First-principles data

crystal & space group & functional & remark & result \\
\hline
CdPbSb2 & I-42d & DFT (r2SCAN) & - & near-Fermi-level density of states (DOS, window half-width ≈ 0.4 eV) 0.146 states/eV per atom; highest Γ-point phonon frequency of the simulation cell 157.7 1/cm \\
Y6AlGaSe4 & C2/m & LAK & - & near-Fermi-level density of states (DOS, window half-width ≈ 0.4 eV) 0.226 states/eV per atom \\
orthorhombic Ba$_4$Mg$_2$CuAuSn$_4$ & Imm2 & DFT (r2SCAN) & - & near-Fermi-level density of states (DOS, window half-width ≈ 0.4 eV) 0.694 states/eV per atom \\
orthorhombic Ca$_4$Zn$_4$SiGe$_3$ & Imm2 & HSEsol & - & near-Fermi-level density of states (DOS, window half-width ≈ 0.4 eV) 0.174 states/eV per atom; ΔE$_{mix}$ vs. P63/mmc CaZnSi and P63/mmc CaZnGe 0.266 meV/atom \\
hexagonal ReMo$_3$Se$_8$ & P-6m2 & HSE06+D3(BJ) & - & near-Fermi-level density of states (DOS, window half-width ≈ 0.4 eV) 0.188 states/eV per atom; VRH shear modulus G 50.61 GPa; Young's modulus (Voigt–Reuss–Hill average) 119.8 GPa; elastic stiffness c11 179.0 GPa; elastic stiffness c12 27.27 GPa; elastic stiffness c13 23.45 GPa \\
NiSn3Pb & C2221 & rev-vdW-DF2 & - & near-Fermi-level density of states (DOS, window half-width ≈ 0.4 eV) 0.512 states/eV per atom \\
tetragonal Au$_4$Sn & I4/m & r2SCAN+rVV10 & - & near-Fermi-level density of states (DOS, window half-width ≈ 0.4 eV) 0.302 states/eV per atom \\
Ta2CO & P4/mmm & DFT (PBEsol) & - & near-Fermi-level density of states (DOS, window half-width ≈ 0.4 eV) 0.469 states/eV per atom; highest Γ-point phonon frequency of the simulation cell 581.7 1/cm \\
Cd2Pd3Si & R-3m & BEEF-vdW & - & near-Fermi-level density of states (DOS, window half-width ≈ 0.4 eV) 0.314 states/eV per atom \\
monoclinic AuSn & P2/m & PBEsol+D3(BJ) & - & near-Fermi-level density of states (DOS, window half-width ≈ 0.4 eV) 0.393 states/eV per atom \\
tetragonal AuIn & P4/nmm & WC & - & near-Fermi-level density of states (DOS, window half-width ≈ 0.4 eV) 0.296 states/eV per atom \\
monoclinic AuAg$_2$ & C2/m & hybrid DFT (HSE06) & - & near-Fermi-level density of states (DOS, window half-width ≈ 0.4 eV) 0.221 states/eV per atom \\
LiSn & P2/m & PBEsol+D3(BJ) & - & near-Fermi-level density of states (DOS, window half-width ≈ 0.4 eV) 0.275 states/eV per atom \\
monoclinic Hf$_6$Al$_3$CN$_2$ & C2/m & AM05 & - & near-Fermi-level density of states (DOS, window half-width ≈ 0.4 eV) 0.313 states/eV per atom \\
tetragonal NiPdAu$_2$Sn$_8$ & I4/mmm & BEEF-vdW & - & near-Fermi-level density of states (DOS, window half-width ≈ 0.4 eV) 0.502 states/eV per atom \\
tetragonal Zr$_4$In & I4/m & hybrid DFT (HSE06) & - & near-Fermi-level density of states (DOS, window half-width ≈ 0.4 eV) 0.862 states/eV per atom; highest Γ-point phonon frequency of the simulation cell 201.0 1/cm \\
orthorhombic Ta$_3$Nb$_2$W & Cmmm & r2SCAN-L & - & near-Fermi-level density of states (DOS, window half-width ≈ 0.4 eV) 1.219 states/eV per atom; ΔE$_{mix}$ vs. Cmmm Nb$_5$W and Cmmm Ta$_5$W -4.873 meV/atom \\
cubic AuPdSb & P2$_1$3 & DFT (r2SCAN) & doubtful & near-Fermi-level density of states (DOS, window half-width ≈ 0.4 eV) 0.401 states/eV per atom \\
Co8RhPt & P4/m & GAM & - & near-Fermi-level density of states (DOS, window half-width ≈ 0.4 eV) 1.164 states/eV per atom; spin polarization around the Fermi energy -74.96 %; largest local spin magnetic moment μ$_{spin}$ 1.928 μ_B; ΔE$_{mix}$ vs. I4/m Co$_4$Pt and I4/m Co$_4$Rh 0.987 meV/atom \\
HfZr2Ru3 & P4/mmm & MS0 & - & near-Fermi-level density of states (DOS, window half-width ≈ 0.4 eV) 0.275 states/eV per atom \\
MgY2 & P4/mmm & optB86b-vdW & - & near-Fermi-level density of states (DOS, window half-width ≈ 0.4 eV) 1.326 states/eV per atom \\
Y2CoNiSe6 & R-3 & HISS+SOC & - & near-Fermi-level density of states (DOS, window half-width ≈ 0.4 eV) 0.201 states/eV per atom \\
ZrTiMo2S8 & Cm & DFT (LDA) & - & near-Fermi-level density of states (DOS, window half-width ≈ 0.4 eV) 0.612 states/eV per atom \\
hexagonal LaPt$_3$Al$_2$ & P6/mmm & DFT (PBEsol) & doubtful & near-Fermi-level density of states (DOS, window half-width ≈ 0.4 eV) 0.423 states/eV per atom \\